First-principles data

[r²SCAN+rVV10] Sr/W co-substituted HfO2 (monoclinic, P21/c) with cation fractions of 6.25% and 6.25%, respectively, stress-free, Hf28Sr2W2O64 SQS supercell, one configuration (remark: not checked against measurements): arithmetic mean of the Voigt and Reuss bulk moduli = 160 GPa, polycrystalline shear modulus in the Hill approximation = 91 GPa
[LDA] La,F-codoped polar orthorhombic HfO2 (Pca2₁) with La on 12.5% of cation sites and F on 6.25% of anion sites, stress-free, Hf28La4O60F4 SQS supercell, one configuration (remark: not checked against measurements): arithmetic mean of the Voigt and Reuss bulk moduli = 218 GPa, polycrystalline shear modulus in the Hill approximation = 99 GPa
[r²SCAN+rVV10] Al,Cl-codoped polar orthorhombic ZrO2 (Pca2₁) with Al on 6.25% of cation sites and Cl on 3.12% of anion sites, stress-free, Zr30Al2O62Cl2 SQS supercell, one configuration (remark: not checked against measurements; uncertain, as one strain is very soft): arithmetic mean of the Voigt and Reuss bulk moduli = 179 GPa, polycrystalline shear modulus in the Hill approximation = 92 GPa
[r2SCAN] orthorhombic Pca2_1 HfO2 with Al and Y on 3.12% and 3.12% of the cation sites and compensating V_O on 1.56% of the O sites, stress-free, Hf30AlYO63 SQS supercell, one configuration (remark: not checked against measurements): arithmetic mean of the Voigt and Reuss bulk moduli = 203 GPa, polycrystalline shear modulus in the Hill approximation = 105 GPa